Simulation summary

Crystal & Symmetry & Functional & Remark & Formation enthalpy [eV atom⁻¹] \\
\hline
Ag2CuSbSe4 & No. 121 & r2SCAN+SOC & doubtful: it includes the strain energy of another functional's geometry & -0.16 \\
Ir2Ni3Pt9Ag2 & I4/mmm & PBEsol & - & 0.03 \\
Co2Cu4NiPt & No. 156 & r2SCAN & - & 0.08 \\
C7Hf4NbTa2 & No. 12 & r2SCAN & - & -1.02 \\
Zn3Ga2Sn3N8 & P-4 & PET-MAD-S 1.6+D3(BJ) (machine-learned potential) & - & -0.27 \\
F4O2Rb2Te & No. 12 & r2SCAN & - & -2.24 \\
Hf5Co4Pd & P4/mmm & PBEsol & - & -0.43 \\
MoN2Zn & No. 194 & PBEsol & - & -0.41 \\